Calculated properties

revPBE run on Sc2AlN3 in I4/mmm, +1.5% uniaxial strain along [001] finished: effective mass of electrons = 0.23 m0
PBEsol run on HfTaN2 in P-3m1 finished: heat of formation = -1.3 eV atom⁻¹